P adsorbed on W(110) (1.8 P atoms/nm², most stable site) was studied in rev-vdW-DF2, where its vibrational frequency of P in the fixed host (lowest of three modes) equals 115 cm⁻¹, its vibrational frequency of P in the fixed host (middle of three modes) equals 277 cm⁻¹ and its vibrational frequency of P in the fixed host (highest of three modes) equals 341 cm⁻¹.

Within transition-state theory on r2SCAN+rVV10, the reaction Ru(tmm)(CO)3 → Ru(tmm)(CO)2* + CO* (Ru(tmm)(CO)3 = tricarbonyl(trimethylenemethane)ruthenium) at a full inhibitor layer of N,N-dimethylaniline (bound by PhNMe2 → C8H10N* + ½ H2; 1.9 per nm²) on bare Ru(0001) (1.57 nm² cell, gas at 10 Pa) (remark: not checked against measurements; from a constrained structure, not a true saddle; the inhibitors move aside, over an unknown barrier; the top may be a constrained point on the way into the layer; with estimated vibrations) is found to have a log10 of the net rate per site in s⁻¹, ignoring competing reactions (150 °C) of -8.4, a log10 of the net rate per site in s⁻¹, ignoring competing reactions (250 °C) of -7.0 and a log10 of the net rate per site in s⁻¹, ignoring competing reactions (350 °C) of -6.1.

Within HISS, an O-vacancy defect near the Hf0.5Zr0.5O2(100) (orthorhombic)/SiO2 (amorphous) interface (0.3 Å into the orthorhombic Hf0.5Zr0.5O2 from interface 1) (remark: one site in one model; a metastable level in HSE06; the same calculation in HSE06 missed its lab check) is found to have a transition level above valence band of orthorhombic Hf0.5Zr0.5O2 (+2/+1) of 5.31 eV and a transition level above valence band of orthorhombic Hf0.5Zr0.5O2 (+1/0) of 3.77 eV.

Within r2SCAN+rVV10, W(NtBu)2(NMe2)2 adsorbed on Mo(110), with half a layer of O in threefold hollows (2×1) (coverage 0.55 per nm², intact) is found to have a net Bader charge on the adsorbate of 0.27 e and a work function change on adsorption of -1.13 eV.

Within scalar-relativistic MP2, an isolated neutral Mg–Sc atom pair (lowest electronic state found, spin-unrestricted) (remark: unlike r2SCAN's) is found to have a net number of unpaired spins (0.9 Å apart) of 1, a net number of unpaired spins (1.8 Å apart) of 3 and a net number of unpaired spins (2 Å apart) of 3.

Within scalar-relativistic r2SCAN, an isolated neutral Cs–W atom pair (lowest electronic state found, spin-unrestricted) is found to have an expectation value of S² (2.6 Å apart) of 8.82 and an expectation value of S² (2.8 Å apart) of 8.83.

Within r2SCAN+rVV10, α-cristobalite SiO2(101) (4.9 single silanols per nm²) with adsorbed SiF4 (coverage 0.61 per nm², intact) is found to have a shortest nonbonded distance from adsorbate Si to surface O of 3.00 Å and a largest change in Si-F bond length on adsorption of 0.004 Å.

the aqueous half-reaction [Co(C6H5O7)(H2O)3] + e⁻ ⇌ [Co(C6H5O7)(H2O)3]⁻ (ligand, in any protonation state: citrate) was studied in PBE0-D3(BJ)/SMD//B3LYP-D4 with 12 explicit outer waters (remark: the method's mean absolute error on like measurements is 0.19 V), where its standard reduction potential vs SHE equals 1.39 V.

Pd on Se's site in free-standing monolayer PdSe2 (pentagonal) was studied in r2SCAN+rVV10, where its most stable charge with Fermi level in mid gap equals 0.00 e.

the reaction HI* → H* + I* on Si-terminated TiSi(210) (axes b < c < a) was studied in harmonic transition-state theory on rev-vdW-DF2 (remark: this method missed its lab check on barriers; the saddle is mainly another motion than the bond's breaking), where its log10 of the forward rate constant in s⁻¹ (200 °C) equals 11.9, its log10 of the forward rate constant in s⁻¹ (300 °C) equals 12.1, its log10 of the forward rate constant in s⁻¹ (400 °C) equals 12.3, its log10 of the backward rate constant in s⁻¹ (300 °C, per site at unit coverages) equals 2.5 and its log10 of the reaction probability per collision from the gas (300 °C) equals 0.0.

The Mn_In defect in bixbyite diindium trioxide [#206] (on the 24d site with 6 O neighbours at a mean 2.19 Å) was studied in HSE (remark: less sure for a partly filled d or f shell; a charge may not be stable; the carriers may be the host's own; the host's gap may be too narrow; this method missed its lab check), where its transition level above valence band (+2/+1) equals 0.11 eV and its transition level below conduction band (+2/+1) equals 2.49 eV.

An O atom (bonded to 3 In; 1.69 Å from the defect) at interstitial H (charge +1; as a hydroxyl; nearest metals In at 2.6 Å, In at 2.6 Å, In at 2.8 Å, In at 2.9 Å and In at 3.1 Å) in amorphous In-Ga-Zn-O (In:Ga:Zn = 3:1:1) was studied in r²SCAN (remark: such values missed their lab check; a learned potential made the glass), where its quadrupole coupling C_Q of ¹⁷O equals 4.05 MHz and its field-gradient asymmetry η equals 0.83.

Within HSE, the Mn_Ga defect in beta-gallium sesquioxide (charge 0, spin 2, on the Ga site with 6 O at a mean 2.00 Å, about C1 symmetry, nucleus: Ga with 4 O at 1.83 to 1.87 Å, 3.31 Å from the atom with the most spin) (remark: the isotropic part lacks core polarization) is found to have an isotropic ⁶⁹Ga hyperfine coupling a of 8.96 MHz and an axial ⁶⁹Ga hyperfine coupling b (A∥ = a + 2b) of 0.71 MHz.

GaN (wurtzite), Zn content 4.17% and Ti content 4.17% of cation sites (stress-free, one quasi-random Ga44Zn2Ti2N48 cell, uniform polarization reversal through the layered hexagonal structure) was studied in GGA-PBEsol (remark: the same calculation in r2SCAN+rVV10 missed its lab check; real films switch at far lower fields), where its intrinsic coercive field from the path's steepest slope (forward) equals 35.7 MV/cm and its intrinsic coercive field from the path's steepest slope (backward) equals 35.1 MV/cm.

Within r2SCAN+rVV10, a freestanding Hf0.5Zr0.5O2 membrane with (112) faces and 8 cation layers, derived from the tetragonal P42/nmc polymorph (indexed on a 3.6 × 3.6 × 5.2 Å cell, Hf and Zr in alternate planes, with 3 NH3 taken up on each face per 37 Å² cell) (remark: not checked against measurements; it may have no barrier to the lower form; only metastable) is found to have an effective coordination number in cation layer 1 (counted from the surface, mean of both faces) of 6.3, an effective coordination number in cation layer 2 (counted from the surface, mean of both faces) of 6.5, an effective coordination number in cation layer 3 (counted from the surface, mean of both faces) of 6.8 and an effective coordination number in cation layer 4 (counted from the surface, mean of both faces) of 6.6.

Within transition-state theory on HSE06-D3(BJ)//r2SCAN+rVV10, the etch step (*Si)2(*SiH)SiH + HF(g) + HF(g) → (*Si)2(*SiH)SiF + HF(g) + H2(g) (HF replacing H, with a second HF as the proton's relay) on Si(100)-(2×1):H with one H on each dimer atom (1.18 nm² cell) (remark: r2SCAN+rVV10 missed its lab check on barriers) is found to have a log10 of the rate constant of crossing the barrier in s⁻¹ (from the adsorbed state, 25 °C) of -8.7, a log10 of the rate constant of crossing the barrier in s⁻¹ (from the adsorbed state, 250 °C) of -0.1 and a log10 of the rate constant of crossing the barrier in s⁻¹ (from the adsorbed state, 600 °C) of 4.5.

Within r2SCAN ΔSCF on r2SCAN+rVV10 geometries, a Mo atom (bonded to 6 F) of intact adsorbed MoF6 on pristine copper (111) substrate (coverage 1.14 per nm²) (remark: its lab check passed, but had no case like this; its calibration, in a metal, may not carry over; about the mean of a spin-split line; less sure for a transition metal in a compound) is found to have a core-level Mo 3d5/2 binding energy (from the Fermi level, calibrated to one measured line) of 229.99 eV.

Within ωB97M-V//ωB97X-D3(BJ), the gas-phase reaction Cu(OH)⁻ → Cu + OH⁻ (remark: not checked against measurements) is found to have a dissociation energy at 0 K of 2.34 eV.

Within LC-ωPBE-D3(BJ)/SMD//B3LYP-D4, H3PO4-induced Si–Si bond scission in the silicon model cluster Si(SiH3)F2–SiH3 in the aqueous phase (3 further explicit waters, etchant at 1 mol/L, associative path) (remark: this method missed its lab check) is found to have a Gibbs energy of the reactant complex relative to the separated reactants (25 °C) of 21.1 kJ/mol, a Gibbs energy of the intermediate relative to the separated reactants (adduct, 25 °C) of 29.6 kJ/mol, a Gibbs energy of the second transition state relative to the separated reactants (Si-Si breaks and 2 H transfers, 25 °C) of 103.0 kJ/mol and a Gibbs energy of the product complex relative to the separated reactants (25 °C) of -83.8 kJ/mol.

Within r2SCAN ΔSCF, an O atom (neighbours Ga at 1.94 Å (which has 5 O), Zn at 2.00 Å (4 O), Zn at 2.00 Å (4 O), Ga at 2.05 Å (4 O); 2.39 Å from the defect) at interstitial H (charge -1; as H on metal; nearest metals Ga at 1.7 Å, Zn at 1.9 Å, Ga at 2.4 Å, Ga at 2.6 Å and Ga at 3.2 Å) in amorphous InGaZnO4 generated with a cooling rate of 3 K/ps (remark: not checked against measurements; a learned potential made the glass; usually not the lowest form at this charge; without the cell's charged background, about 0.2 eV higher per unit of positive charge) is found to have a core-level O 1s binding-energy shift (relative to its element's mean in the defect-free film) of -0.26 eV.

A C atom (bonded to 3 H and O) of intact adsorbed MeOH on p(2×2) asymmetric-dimer phase of clean Si0.5Ge0.5(100) (coverage 0.82 per nm²) was studied in HSE06 ΔSCF on r2SCAN+rVV10 geometries (remark: not checked against measurements; one random arrangement of the alloy; less sure, as electrons probably drifted into a level that the hole pulls down), where its core-level C 1s binding-energy shift (relative to C bonded to 3 H and O in gaseous MeOH) equals -0.38 eV.

The etch step *Hf + *OH + HF(g) + H2O(g) → *Hf-F + H2O(g) + H2O(g) (HF turning OH into H2O, with H2O as the proton's relay) on hydroxylated m-HfO2(-111) with 2.3 terminal and 2.3 bridging OH plus 2.3 H2O per nm² (1.31 nm² cell) was studied in r2SCAN+rVV10 (remark: not checked against measurements), where its co-adsorption energy of both molecules before reaction (negative if bound) equals -1.84 eV, its reaction energy (from the separated reactants to the separated products) equals -0.33 eV, its reaction energy (from the separated reactants to the separated products, at the best site found) equals -0.50 eV and its reaction energy (from the separated reactants to the adsorbed products, before desorption) equals -2.30 eV.

ZrCl4 on TiN(111) capped by 1 ML O in the N lattice sites of the next layer (coverage 1.08 per nm², reacted: split into ZrCl3 (on O) and Cl (on Ti), 1 Zr-Cl bond opened) was studied in vdW-DF2 (remark: not checked against measurements; an idealized termination; other products may be lower), where its reactive adsorption energy from the gas (negative if exothermic) equals -1.87 eV.

Within r2SCAN+rVV10//rev-vdW-DF2, solid C8H12Si (SMILES C=C[Si](C=C)(C=C)C=C) (molecular crystal, space group Pbca, 8 formula units per primitive cell) (remark: the same calculation in rev-vdW-DF2 missed its lab check on differences between like compounds) is found to have a static sublimation energy (no vibrations) of 70.2 kJ/mol and a sublimation enthalpy at 298 K of 65.6 kJ/mol.